DFT results

[DFT-PBEsol] Zn3CdTe4 (space group P63mc): density = 5.786 g/cm³, mean distance to the nearest neighbour = 2.651 Å, lattice constant a = 8.704 Å, lattice constant c = 7.164 Å, mean distance from Cd to its 4 nearest neighbours = 2.788 Å, mean distance from Zn to its 4 nearest neighbours = 2.636 Å
[DFT-PBE] MgCoTi₂O₆ (space group R3): density = 4.379 g/cm³, mean distance to the nearest neighbour = 1.913 Å, lattice constant a = 5.083 Å, lattice constant c = 13.98 Å, mean distance from Co to its 6 nearest neighbours = 2.107 Å, mean distance from Mg to its 6 nearest neighbours = 2.115 Å
[DFT-PBEsol] Be₂Zn₄Te₃Se₃ (space group Cm): density = 5.362 g/cm³, mean distance to the nearest neighbour = 2.394 Å, lattice constant a = 17.59 Å, lattice constant b = 4.032 Å, lattice constant c = 8.077 Å, β of the conventional cell = 103.5 °
[DFT-PBE] Cd₄Ca₄AsP₃Cl₄ (space group P6̄m2): density = 3.395 g/cm³, mean distance to the nearest neighbour = 2.679 Å, lattice constant a = 9.309 Å, lattice constant c = 5.993 Å, mean distance from As to its 5 nearest neighbours = 2.851 Å, mean distance from P to its 5 nearest neighbours = 2.798 Å
[DFT-PBEsol] Mn₂NiPd₃Ge₃ (space group Amm2): density = 9.336 g/cm³, mean distance to the nearest neighbour = 2.513 Å, lattice constant a = 2.972 Å, lattice constant b = 12.17 Å, lattice constant c = 6.942 Å, mean distance from Mn to its 13 nearest neighbours = 2.769 Å
[DFT-PBEsol] HfTi₂N₃ (space group Immm): density = 8.691 g/cm³, mean distance to the nearest neighbour = 2.126 Å, lattice constant a = 3.055 Å, lattice constant b = 4.319 Å, lattice constant c = 9.160 Å, mean distance from Hf to its 6 nearest neighbours = 2.177 Å
[PBE+D3(BJ)] Bi₂ScSbS₃Te₃ (space group Cm): density = 6.325 g/cm³, mean distance to the nearest neighbour = 2.756 Å, lattice constant a = 19.80 Å, lattice constant b = 4.045 Å, lattice constant c = 7.058 Å, β of the conventional cell = 98.91 °
[DFT-PBE] YAl2N3 (space group Pmmm): density = 4.696 g/cm³, mean distance to the nearest neighbour = 2.155 Å, lattice constant a = 3.090 Å, lattice constant b = 4.521 Å, lattice constant c = 9.359 Å, mean distance from Al to its 6 nearest neighbours = 2.190 Å
[DFT-PBE] Na₂TaNbO₆ (space group Fm3̄m): density = 5.488 g/cm³, mean distance to the nearest neighbour = 2.152 Å, lattice constant a = 7.954 Å, mean distance from Na to its 12 nearest neighbours = 2.812 Å
[DFT-PBE] SnSiGe₂ (space group Fmm2): density = 5.823 g/cm³, mean distance to the nearest neighbour = 2.639 Å, mean distance from Sn to its 6 nearest neighbours = 2.926 Å, mean distance from Si to its 6 nearest neighbours = 2.812 Å
[DFT-PBEsol] Hf₂MoWFe₈ (space group P3m1) (remark: doubtful): density = 12.05 g/cm³, mean distance to the nearest neighbour = 2.460 Å, lattice constant a = 4.706 Å, lattice constant c = 7.786 Å, mean distance from W to its 16 nearest neighbours = 2.799 Å, mean distance from Mo to its 16 nearest neighbours = 2.801 Å
[DFT-PBE] Nb₃Mn₈Al (space group P3m1): density = 8.012 g/cm³, mean distance to the nearest neighbour = 2.471 Å, lattice constant a = 4.765 Å, lattice constant c = 7.855 Å, mean distance from Nb to its 16 nearest neighbours = 2.836 Å
[PBE+D3(BJ)] Sn3S4Te2 (space group P3m1): density = 5.480 g/cm³, mean distance to the nearest neighbour = 2.685 Å, lattice constant a = 3.775 Å, lattice constant c = 18.16 Å, mean distance from Te to its 3 nearest neighbours = 2.913 Å
[DFT-PBEsol] ZnCdTe₂ (space group P4̄m2): density = 5.854 g/cm³, mean distance to the nearest neighbour = 2.678 Å, mean distance from Cd to its 4 nearest neighbours = 2.785 Å, mean distance from Zn to its 4 nearest neighbours = 2.642 Å
[DFT-PBE] BaPbTi₂O₆ (space group R3m): density = 6.726 g/cm³, mean distance to the nearest neighbour = 2.027 Å, lattice constant a = 5.694 Å, lattice constant c = 14.14 Å, mean distance from Ba to its 12 nearest neighbours = 2.866 Å, mean distance from Pb to its 12 nearest neighbours = 2.877 Å
[DFT-PBE] YScAlN₃ (space group Pmmm): density = 4.763 g/cm³, mean distance to the nearest neighbour = 2.195 Å, lattice constant a = 3.177 Å, lattice constant b = 4.663 Å, lattice constant c = 9.548 Å, mean distance from Sc to its 6 nearest neighbours = 2.297 Å
[DFT-PBEsol] Cs₂AgBiI₄Br₂ (space group I4/mmm): density = 5.194 g/cm³, mean distance to the nearest neighbour = 3.102 Å, lattice constant a = 8.427 Å, lattice constant c = 11.26 Å, mean distance from Br to its 2 nearest neighbours = 2.814 Å, mean distance from I to its 2 nearest neighbours = 2.979 Å
[PBE+D3(BJ)] Hf3S3Te2Se (space group P31m): density = 7.244 g/cm³, mean distance to the nearest neighbour = 2.622 Å, lattice constant a = 6.431 Å, lattice constant c = 6.181 Å, mean distance from Se to its 3 nearest neighbours = 2.674 Å, mean distance from Te to its 3 nearest neighbours = 2.878 Å
[DFT (r2SCAN)] Li4Ag2BiSb (space group P-4m2): density = 6.332 g/cm³, mean distance to the nearest neighbour = 2.881 Å, mean distance from Bi to its 8 nearest neighbours = 2.935 Å, mean distance from Sb to its 8 nearest neighbours = 2.871 Å
[PBE+D3(BJ)] In₂AlGaTe₄ (space group P3m1): density = 5.358 g/cm³, mean distance to the nearest neighbour = 2.701 Å, lattice constant a = 4.190 Å, lattice constant c = 17.05 Å, mean distance from Ga to its 4 nearest neighbours = 2.658 Å, mean distance from Al to its 4 nearest neighbours = 2.650 Å
[DFT-PBEsol] Al3AsP2O12 (space group C2): density = 2.822 g/cm³, mean distance to the nearest neighbour = 1.619 Å, lattice constant a = 8.729 Å, lattice constant b = 4.969 Å, lattice constant c = 11.12 Å, β of the conventional cell = 90.14 °
[DFT (r2SCAN)] Au8Pb3Ge (space group P-4m2): density = 14.85 g/cm³, mean distance from Pb to its 16 nearest neighbours = 3.354 Å, mean distance from Ge to its 16 nearest neighbours = 3.318 Å
[DFT-PBEsol] Ni₆Sn₂BiSb (space group Pmm2): density = 9.861 g/cm³, mean distance to the nearest neighbour = 2.481 Å, lattice constant a = 4.184 Å, lattice constant b = 5.123 Å, lattice constant c = 7.229 Å, mean distance from Sn to its 8 nearest neighbours = 2.684 Å
[PBE+D3(BJ)] Al₄B₄N₄Sb₃As (space group P6̄m2): density = 3.952 g/cm³, mean distance to the nearest neighbour = 1.949 Å, lattice constant a = 6.835 Å, lattice constant c = 6.723 Å, mean distance from As to its 3 nearest neighbours = 1.861 Å, mean distance from Sb to its 3 nearest neighbours = 2.013 Å
[PBE+D3(BJ)] Zr₂Br₃Cl₅ (space group P1): density = 3.364 g/cm³, mean distance to the nearest neighbour = 2.443 Å, lattice constant a = 6.309 Å, lattice constant b = 6.490 Å, lattice constant c = 7.620 Å, mean distance from Cl to its nearest neighbour = 2.434 Å
[DFT-PBE] InGaP₆O₁₈ (space group P1): density = 3.183 g/cm³, mean distance to the nearest neighbour = 1.565 Å, lattice constant a = 6.585 Å, lattice constant b = 7.496 Å, lattice constant c = 8.429 Å, mean distance from In to its 6 nearest neighbours = 2.155 Å
[DFT-PBEsol] Cs2KRbS6 (space group Cm): density = 3.197 g/cm³, mean distance to the nearest neighbour = 2.569 Å, lattice constant a = 10.24 Å, lattice constant b = 7.630 Å, lattice constant c = 7.749 Å, β of the conventional cell = 90.32 °
[DFT-PBEsol] K4Ta3NbS12 (space group R3m): density = 4.305 g/cm³, mean distance to the nearest neighbour = 2.503 Å, lattice constant a = 13.64 Å, lattice constant c = 8.453 Å, mean distance from Nb to its 3 nearest neighbours = 2.279 Å, mean distance from Ta to its 3 nearest neighbours = 2.290 Å
[DFT-PBEsol] NiPdCo₄S₈ (space group F4̄3m): density = 5.400 g/cm³, mean distance to the nearest neighbour = 2.198 Å, lattice constant a = 9.316 Å, mean distance from Ni to its 4 nearest neighbours = 2.167 Å, mean distance from Pd to its 4 nearest neighbours = 2.264 Å
[DFT-PBEsol] TiTaNbAl₉ (space group Cm): density = 5.005 g/cm³, mean distance to the nearest neighbour = 2.696 Å, lattice constant a = 9.368 Å, lattice constant b = 3.819 Å, lattice constant c = 11.47 Å, β of the conventional cell = 114.1 °
[DFT-PBE] AlIn5WO12 (space group P1): density = 6.933 g/cm³, mean distance to the nearest neighbour = 1.992 Å, lattice constant a = 6.065 Å, lattice constant b = 6.360 Å, lattice constant c = 6.370 Å, mean distance from In to its 6 nearest neighbours = 2.225 Å
[DFT (r2SCAN)] Nb₂Cd₃Sb₂P₂ (space group Cmm2): density = 6.085 g/cm³, mean distance to the nearest neighbour = 2.545 Å, lattice constant a = 8.268 Å, lattice constant b = 8.968 Å, lattice constant c = 6.098 Å, mean distance from P to its 5 nearest neighbours = 2.521 Å